Simulation summary

| crystal | symmetry | method | net magnetic moment (non-collinear calculation) [μB per formula unit] |
|---|---|---|---|
| cochromite (cobalt chromite) | - | r²SCAN+U, by a search for non-collinear orders | 3.00 |
| Ca2Mn3O8 | #12 | r²SCAN, by a search for non-collinear orders | 0.00 |